Crystal & Symmetry & Method & Remark & Result \\
\hline
RbK2LaBr6 & R3 & DFT (r2SCAN) & doubtful & hole mass (harmonic mean over directions) 8.183 m_e \\
tetragonal Zr$_2$Pt$_2$GaAs & I$\bar{4}$2d, #122 & DFT (PBEsol) & - & hole mass (harmonic mean over directions) 0.636 m_e; shear modulus (Hill average) 57.17 GPa; Young's modulus (Hill average) 152.4 GPa; elastic constant C11 209.9 GPa; elastic constant C12 123.6 GPa \\
trigonal LiLaTe$_2$ & P3m1, #156 & TM & doubtful: the cell isn't fully relaxed & hole mass (harmonic mean over directions) 0.557 m_e \\
tetragonal AgCuPbSiTe$_4$ & I$\bar{4}$, #82 & OFR2 & - & hole mass (harmonic mean over directions) 0.368 m_e \\